At the DFT (r2SCAN) level, a film, in (110) orientation, of Y2ZnIn (about 8 Å thick, with Ga for the outermost In) shows an electronic density of states near the Fermi level (within about 0.2 eV) of 0.766 states/eV per atom.